When tetragonal Mg2SSe (space group I-42d) is calculated with PET-OMAD-S (machine-learned potential), the atomic volume is 24.3 Å3/atom.
When Hf2ZrSeTe5 (space group P3m1) (at 8 GPa) is calculated with SCAN+rVV10, the atomic volume is 24.6 Å3/atom.
When tetragonal RbHgF (rubidium mercury fluoride) (space group P4/nmm) is calculated with PET-MAD-S 1.6 (machine-learned potential), the atomic volume is 26.3 Å3/atom.
When PtAu (space group R-3m) is calculated with BLYP, the atomic volume is 17.8 Å3/atom.
When orthorhombic SnCa2Se2S (space group Imm2) (+1.5% biaxial strain in the (001) plane) is calculated with r²SCAN, the atomic volume is 26.3 Å3/atom.
When LaYCN2O2 (space group P3m1) (at 10 GPa) is calculated with HISS+SOC, the atomic volume is 14.1 Å3/atom.
We ran rev-vdW-DF2 on cubic ZrMnCoGe (zirconium manganese cobalt germanide) (space group F-43m) (+3% biaxial strain in the (001) plane) and found that its atomic volume is 14.1 Å3/atom.
When CsNdS2 (space group P63/mmc) is calculated with r²SCAN, the atomic volume is 31.2 Å3/atom.
We ran GFN1-xTB (tight binding) on orthorhombic GaAlAs2 (gallium aluminum arsenide) (space group Pmm2) and found that its atomic volume is 22.8 Å3/atom.
We ran HSE06 on monoclinic Ge5S2Te3 (space group Cm) and found that its atomic volume is 25.1 Å3/atom.
We ran HSE06 on K2FeGeTe4 (space group I-42m) (remark: doubtful: the cell isn't fully relaxed) and found that its atomic volume is 33.4 Å3/atom.
When tetragonal Ti2Rh4Ni2B (titanium rhodium nickel boride) (space group I4/mmm) is calculated with HSE06, the atomic volume is 12.5 Å3/atom.